band alignment in G0W0 (on r2SCAN's bands) gives a (11$\bar{2}$0) slab of AsInO$_{3}$ in R3m, #160 (remark: a learned potential puts a cut that couldn't be used 0.08 J/m² lower) an IP (G0W0, most stable surface) of 9.16 eV and an electron affinity χ of the lowest-energy surface from G_0W_0 of 3.95 eV.

r²SCAN gives BaRhSb$_{2}$ in Cmcm, #63 (face: (0 0 1)) a surface energy of the most stable (001) termination of 0.52 J/m2.

r²SCAN predicts that a (011) slab of CdHg$_{7}$S$_{16}$Zn$_{8}$ in P1, #1 has a surface energy γ of 0.41 J/m2.

r2SCAN+rVV10 gives the (0001) surface of Sn2O3 in R-3 an ionization potential (IP) of 5.62 eV.

r2SCAN+rVV10 gives a (210) slab of CdPt$_{2}$Sb in Pbcm, #57 a work function Φ of 4.57 eV.

r2SCAN+rVV10 gives cubic AuBiCa a density of 9.14 g/cc, an energy relative to competing phases of -95 meV per atom, an E$_{coh}$ per atom of 3.63 eV/atom and an electronic DOS g(E$_{F}$) of 0.09 per eV per atom.

r2SCAN+rVV10 gives PtSe in P42/m (remark: with spin-orbit coupling) an energy relative to competing phases of 43 meV per atom.

r²SCAN gives BaPt2P3 in P21/c an average volume per atom of 22.6 A^3/atom.

r²SCAN gives a (101) slab of InIr$_{2}$Sc in P4/mmm, #123 a work function Φ of 4.21 eV.

r²SCAN gives Ag$_{2}$BaPd$_{3}$ in P6/mmm, #191 a bulk elastic modulus of 92 GPa.

PBE0 predicts that perovskite CaO$_{3}$Ti in Pnma, #62 has an enthalpy of formation of -3.30 eV/atom. In the lab, it shows a formation enthalpy of -1660.6 kJ/mol (298 K).

r2SCAN+rVV10 predicts that N$_{5}$Sc$_{4}$Ta in P6$_{3}$/mmc, #194 has a calculated energy band gap of 0.00 eV.

r²SCAN predicts that a (231) slab of Al$_{4}$Mn in I4/m, #87 has a work function Φ of 4.14 eV.

r²SCAN gives a (01$\bar{1}$2) slab of BiMg$_{2}$Rh$_{3}$ in P$\bar{3}$m1, #164 a work function Φ of 4.32 eV.

r²SCAN gives Sc$_{4}$SiTe$_{3}$ in P6$_{3}$/mmc, #194 a surface energy of the most stable facet and termination of 0.72 J/m2.

HSE06 predicts that Na$_{2}$O$_{4}$SiZn in Pc, #7 has a calculated energy band gap of 5.16 eV.